First-principles data

[r2SCANh] Cu2ZnSnS4 (I-42m): calculated band gap E_g = 1.1 eV
[r2SCAN+U] monoclinic Ca2Nd2FeNb3O14 (P2/c, no. 13): density ρ = 5.42 g/cm³, decomposition energy (negative if stable) = 28 meV per atom
[r²SCAN] monoclinic KLaMgWO6 (Pc, no. 7): net magnetic moment μ = 0.0 μB per atom
[r²SCAN] orthorhombic GdAlO3 (Pnma, no. 62), (101)-oriented surface: surface formation energy = 0.9 J/m^2
[r²SCAN] tetragonal Fe15Co12Cu2Ga3 (P4/mmm, no. 123), (001)-oriented surface, slab: large: r²SCAN ΔE_ads(H) = -0.40 eV, r²SCAN ΔE_ads(N) = -1.52 eV, E_ads(H) − E_ads(N) (r2SCAN) = 1.12 eV
[r2SCAN+rVV10] monoclinic Sc5HfN5 (C2/m, no. 12): shear elastic modulus = 149 GPa, Young's modulus of elasticity = 356 GPa
[r²SCAN] orthorhombic Hf3CoSi3 (Cmcm, no. 63): mean E_vac for a set of vacancies = 2.64 eV
[GW (G0W0@r2SCAN)] antiperovskite Na3OCl: calculated band gap E_g = 4.8 eV
[r²SCAN] LiPrCo26Ni14Al4B12 (R3m) (remark: 4f moments left out): net magnetic moment μ = 0.7 μB per atom
[r2SCAN+rVV10] orthorhombic ScGaS3 (Cmc21, no. 36): shear elastic modulus = 22 GPa, Young's modulus of elasticity = 55 GPa
[r2SCAN+rVV10] Ag5Bi4S9 (I4/mmm): formation energy = -0.3 eV/atom
[RPA, on RPBE's structures] tetragonal Ca2PdAu (P4/mmm, no. 123), (100)-oriented surface, sites: 2 (remark: relaxed again to a volume 8% larger than its try's): RPA adsorption energy of H = -0.34 eV, RPA adsorption energy of CO = -0.59 eV, RPA adsorption energy of H relative to that of CO = 0.26 eV
[r²SCAN] rhombohedral Ga2TeSe (R3m, no. 160): volume = 29 Å^3/atom
[r2SCAN+U] Cu3Hf2Ta2O12 (Pn-3): maximum on-site magnetic moment = 0.70 μB, magnetization = 0.00 T, energy of the lowest non-ferromagnetic order relative to the ferromagnetic state = -3 meV per magnetic atom
[r²SCAN] tetragonal AgMg2AlTe4 (I-4, no. 82): bulk modulus K = 42 GPa
[r²SCAN] rhombohedral Mg3B4 (R-3m, no. 166): net magnetic moment μ = 0.0 μB per atom